First-principles data

Crystal  Symmetry  Functional  Result  experiment
CoBi3  P21/c  r²SCAN+rVV10  minimum Co–Co interatomic distance 2.59 Å; shortest Co–Bi bond length 2.66 Å  -
AuLaS₂  Pnnm  r²SCAN+rVV10  stiffness matrix element C11 58.7 GPa; stiffness matrix element C12 49.9 GPa; stiffness matrix element C13 40.2 GPa; stiffness matrix element C22 83.9 GPa; stiffness matrix element C23 50.3 GPa; stiffness matrix element C33 85.6 GPa  -
defect stannite Ga₂S₄Zn  -  r2SCAN meta-GGA  energy above hull (E_hull) 9 meV per atom; atomization energy per atom 3.59 eV per atom; crystal density 3.80 g/cm3  Ga2S4Zn (thiogallate, I-4): density = 3.8 g/cm³
MnRu₅V₄  P4/mmm  r2SCAN meta-GGA  CIELAB lightness L* 83; CIELAB a* -2; b* -1; CIE 1976 a,b chroma 2  -